First-principles data

a-Se₀.₇₈Sb₀.₁₇Sn₀.₀₅ by r2SCAN+rVV10 (remark: a learned potential made the glass) -> c_v (harmonic, 500 K) 0.279 J/(g K), c_v (harmonic, 600 K) 0.280 J/(g K)
amorphous B61C21N18 at 2.033 g/cm³ by r2SCAN+rVV10 (remark: a learned potential made the glass) -> c_v (harmonic, 500 K) 1.50 J/(g K), c_v (harmonic, 600 K) 1.65 J/(g K)
amorphous Ta-Ni alloy (20 at.% Ni, balance Ta) by r2SCAN meta-GGA (remark: a learned potential made the glass; some cells are partly ordered) -> c_v (harmonic, 100 K) 0.116 J/(g K), c_v (harmonic, 150 K) 0.137 J/(g K), c_v (harmonic, 200 K) 0.146 J/(g K), c_v (harmonic, 250 K) 0.150 J/(g K), c_v (harmonic, 300 K) 0.153 J/(g K), c_v (harmonic, 400 K) 0.156 J/(g K)
amorphous silicon magnesium oxynitride (Si₀.₈₂Mg₀.₁₈O₁.₄₃₉N₀.₂₅₄) by r2SCAN+rVV10 (remark: a learned potential made the glass; the cells have voids) -> c_v (harmonic, 500 K) 0.984 J/(g K), c_v (harmonic, 600 K) 1.05 J/(g K)
amorphous silicon-carbon-nitrogen-hydrogen (17 at.% Si, 65 at.% C, 11 at.% N and 7 at.% H, 2.891 g/cc) by r2SCAN+rVV10 (remark: a learned potential made the glass; the alloy has partly unmixed) -> c_v (harmonic, 500 K) 1.14 J/(g K), c_v (harmonic, 600 K) 1.27 J/(g K)
amorphous Fe46Co38B16 by r2SCAN meta-GGA (remark: a learned potential made the glass) -> c_v (harmonic, 500 K) 0.474 J/(g K), c_v (harmonic, 600 K) 0.482 J/(g K)
amorphous Si52Al20Na16B12 oxide by r2SCAN+rVV10 (remark: a learned potential made the glass) -> c_v (harmonic, 500 K) 1.02 J/(g K), c_v (harmonic, 600 K) 1.08 J/(g K)
a-Zn₀.₇₅Sn₀.₁₆Ge₀.₀₉O₁.₂₅ by r2SCAN+rVV10 (remark: a learned potential made the glass) -> c_v (harmonic, 500 K) 0.538 J/(g K), c_v (harmonic, 600 K) 0.553 J/(g K)
amorphous Ge49In20Se31 by r2SCAN+rVV10 (remark: a learned potential made the glass) -> c_v (harmonic, 500 K) 0.295 J/(g K), c_v (harmonic, 600 K) 0.297 J/(g K)
a-Si₀.₇₉Mg₀.₁₃Al₀.₀₈O₁.₈₃ by r2SCAN+rVV10 (remark: a learned potential made the glass) -> c_v (harmonic, 100 K) 0.264 J/(g K), c_v (harmonic, 150 K) 0.422 J/(g K), c_v (harmonic, 200 K) 0.554 J/(g K), c_v (harmonic, 250 K) 0.664 J/(g K), c_v (harmonic, 300 K) 0.755 J/(g K), c_v (harmonic, 400 K) 0.893 J/(g K)
a-Si₅NH₄ (1.798 g/cc) by r2SCAN+rVV10 (remark: a learned potential made the glass; the alloy has partly unmixed) -> c_v (harmonic, 500 K) 1.16 J/(g K), c_v (harmonic, 600 K) 1.23 J/(g K)
a-Se₀.₇₈Si₀.₂₂ by r2SCAN+rVV10 (remark: a learned potential made the glass) -> c_v (harmonic, 500 K) 0.355 J/(g K), c_v (harmonic, 600 K) 0.359 J/(g K)
amorphous Fe₀.₅Co₀.₃₆B₀.₁₄ alloy by r2SCAN meta-GGA (remark: a learned potential made the glass) -> c_v (harmonic, 100 K) 0.233 J/(g K), c_v (harmonic, 150 K) 0.326 J/(g K), c_v (harmonic, 200 K) 0.380 J/(g K), c_v (harmonic, 250 K) 0.412 J/(g K), c_v (harmonic, 300 K) 0.433 J/(g K), c_v (harmonic, 400 K) 0.456 J/(g K)
a-Nb₀.₃₉La₀.₃₇Ti₀.₂₄O₂.₀₁ by r2SCAN+rVV10 (remark: a learned potential made the glass) -> c_v (harmonic, 500 K) 0.511 J/(g K), c_v (harmonic, 600 K) 0.528 J/(g K)
a-Ge₀.₅₅Ta₀.₄₅O₂.₂₃ by r2SCAN+rVV10 (remark: a learned potential made the glass) -> c_v (harmonic, 500 K) 0.443 J/(g K), c_v (harmonic, 600 K) 0.461 J/(g K)
a-Sn₀.₄₅In₀.₃₅Zr₀.₁₄Ge₀.₀₆O₁.₈₂ by r2SCAN+rVV10 (remark: a learned potential made the glass) -> c_v (harmonic, 100 K) 0.163 J/(g K), c_v (harmonic, 150 K) 0.243 J/(g K), c_v (harmonic, 200 K) 0.305 J/(g K), c_v (harmonic, 250 K) 0.351 J/(g K), c_v (harmonic, 300 K) 0.384 J/(g K), c_v (harmonic, 400 K) 0.427 J/(g K)
amorphous W₀.₆₄Si₀.₃₆ alloy by r2SCAN meta-GGA (remark: a learned potential made the glass) -> c_v (harmonic, 100 K) 0.109 J/(g K), c_v (harmonic, 150 K) 0.140 J/(g K), c_v (harmonic, 200 K) 0.158 J/(g K), c_v (harmonic, 250 K) 0.169 J/(g K), c_v (harmonic, 300 K) 0.176 J/(g K), c_v (harmonic, 400 K) 0.184 J/(g K)
a-S₀.₅₆Sb₀.₄₄ by r2SCAN+rVV10 (remark: a learned potential made the glass) -> c_v (harmonic, 100 K) 0.222 J/(g K), c_v (harmonic, 150 K) 0.273 J/(g K), c_v (harmonic, 200 K) 0.301 J/(g K), c_v (harmonic, 250 K) 0.316 J/(g K), c_v (harmonic, 300 K) 0.325 J/(g K), c_v (harmonic, 400 K) 0.335 J/(g K)
a-Al₀.₂₉Ti₀.₂₇Zr₀.₂₅Hf₀.₁₉O₁.₈₆ by r2SCAN+rVV10 (remark: a learned potential made the glass) -> c_v (harmonic, 100 K) 0.169 J/(g K), c_v (harmonic, 150 K) 0.273 J/(g K), c_v (harmonic, 200 K) 0.359 J/(g K), c_v (harmonic, 250 K) 0.425 J/(g K), c_v (harmonic, 300 K) 0.475 J/(g K), c_v (harmonic, 400 K) 0.540 J/(g K)
a-Se₀.₆₆Sb₀.₁₉As₀.₁₅ by r2SCAN+rVV10 (remark: a learned potential made the glass) -> c_v (harmonic, 100 K) 0.214 J/(g K), c_v (harmonic, 150 K) 0.248 J/(g K), c_v (harmonic, 200 K) 0.264 J/(g K), c_v (harmonic, 250 K) 0.272 J/(g K), c_v (harmonic, 300 K) 0.277 J/(g K), c_v (harmonic, 400 K) 0.282 J/(g K)
amorphous B67Si33 oxide by r2SCAN+rVV10 (remark: a learned potential made the glass) -> c_v (harmonic, 100 K) 0.323 J/(g K), c_v (harmonic, 150 K) 0.470 J/(g K), c_v (harmonic, 200 K) 0.602 J/(g K), c_v (harmonic, 250 K) 0.719 J/(g K), c_v (harmonic, 300 K) 0.823 J/(g K), c_v (harmonic, 400 K) 0.993 J/(g K)
amorphous Ti71Zr29 oxide by r2SCAN+rVV10 (remark: a learned potential made the glass) -> c_v (harmonic, 500 K) 0.713 J/(g K), c_v (harmonic, 600 K) 0.740 J/(g K)
amorphous yttrium scandium zirconium hafnium oxynitride (Y₀.₆₃Sc₀.₂₁Zr₀.₀₉Hf₀.₀₇O₁.₀₅₃N₀.₃₅₁) by r2SCAN+rVV10 (remark: a learned potential made the glass) -> c_v (harmonic, 500 K) 0.506 J/(g K), c_v (harmonic, 600 K) 0.519 J/(g K)
a-Si₀.₃Sn₀.₂₇Ga₀.₂₃In₀.₂O₁.₇₈ by r2SCAN+rVV10 (remark: a learned potential made the glass) -> c_v (harmonic, 100 K) 0.185 J/(g K), c_v (harmonic, 150 K) 0.277 J/(g K), c_v (harmonic, 200 K) 0.350 J/(g K), c_v (harmonic, 250 K) 0.407 J/(g K), c_v (harmonic, 300 K) 0.451 J/(g K), c_v (harmonic, 400 K) 0.512 J/(g K)